HSE06 hybrid DFT run on near-interfacial (V_O + H) defect in the a-Al2O3/bixbyite In2O3(001) heterostructure, 0.1 Å into the a-Al2O3 from interface 1 (remark: one site in one model; a metastable level; the passivant doesn't stay bonded at the defect; this method missed its lab check) finished: +3/+2 transition level above the VBM of bixbyite In2O3 = 2.54 eV, +2/+1 transition level above the VBM of bixbyite In2O3 = 2.32 eV